DFT results

Formula, Symmetry, Case, Theory, Remark, Result
intermetallic FeCoNiPt, Pmm2, "SL with (m, n) = (1, 1)", LDA (VWN), -, density of states within about 0.4 eV of the Fermi level 0.983 states/eV per atom; spin polarisation near the Fermi level -32.21 %; largest spin moment on one atom 2.825 μB
CrSCl, -, "isolated sheet, bilayer, parallel stacking, Cl over Cr", DFT (LDA), doubtful, ionization potential 6.3 eV
intermetallic TaRhCuPt3, R3m, -, WC, -, density of states within about 0.4 eV of the Fermi level 0.779 states/eV per atom
calcium cadmium phosphide CaCdP, C2/m, -, DFT-PBEsol, -, bulk modulus 57 GPa
PbFCl-type LaSeF, P4/nmm, -, HLE17, -, hole mass (harmonic mean over directions) 1.616 m_e
Sc4ZrTiO2, P-3m1, 2 + 2 superlattice, DFT-HSE06, -, calculated band gap 0.0 eV
HfCr2, Fd-3m, -, DFT-r2SCAN, -, energy of formation 0.1 eV per atom
FeCo4ZnGa2, P4/mmm, -, DFT-r2SCAN, doubtful, volume 12 Å³ per atom
intermetallic ZrRh, Cmmm, -, DFT-r2SCAN, -, density of states within about 0.4 eV of the Fermi level 0.820 states/eV per atom
Y8ON, P-1, 2 + 2 superlattice, DFT-r2SCAN, -, mean distance from N to its 4 nearest neighbours 2.190 Å
lanthanum lutetium potassium fluoride LaLuK2F8, P4/mmm, "SL with (m, n) = (1, 1)", DFT-PBEsol, -, median energy of the optical transitions 12.39 eV
ordered Ti3Sn0.5Ge0.5N, Amm2, "SL with (m, n) = (1, 1)", DFT-r2SCAN, -, density 5.949 g/cm³; mean distance to the nearest neighbour 2.218 Å; lattice constant a 8.242 Å; lattice constant b 3.160 Å; lattice constant c 10.86 Å; mean distance from Ge to its 8 nearest neighbours 2.677 Å
copper gold gallium sulfide Cu2AuGaS4, I-42m, -, DFT-r2SCAN, -, density 5.675 g/cm³; mean distance to the nearest neighbour 2.294 Å; lattice constant a 5.398 Å; lattice constant c 10.48 Å; mean distance from S to its 4 nearest neighbours 2.317 Å
ordered CdSe0.5S0.5, P3m1, "SL with (m, n) = (3, 3)", PET-OMAD-S (machine-learned potential), -, bulk modulus 55 GPa
Mg2RuCu, P4/mmm, -, DFT-HSE06, -, energy of formation -0.1 eV per atom
BaPdAgBiSb, Pma2, "SL with (m, n) = (2, 2)", DFT-r2SCAN, -, mean distance from Bi to its 4 nearest neighbours 2.885 Å